First-principles data

Crystal  System  Theory  Remark  ¹¹⁵In NQCC (C_Q) [MHz]
amorphous In-Ga-Zn-O (In:Ga:Zn = 10:1:1)  In atom (bonded to 6 O; to 5 O without the defect; 3.35 Å from the defect) at an O vacancy holding one H (charge +1; as H on metal; the missing O was bonded to 3 In; nearest metals In at 1.9 Å, In at 2.2 Å, In at 2.8 Å, In at 3.3 Å and In at 3.6 Å)  LAK on r²SCAN geometries  such values missed their lab check, which had only other elements; a learned potential made the glass  137
amorphous-phase In2O3  In atom (bonded to 6 O; 3.39 Å from the defect) at interstitial H (charge -1; as H on metal; nearest metals In at 1.8 Å, In at 2.3 Å, In at 2.5 Å, In at 2.5 Å and In at 3.2 Å)  HSE06 on r²SCAN geometries  such values missed their lab check, which had only other elements; a learned potential made the glass; usually not the lowest form at this charge  -321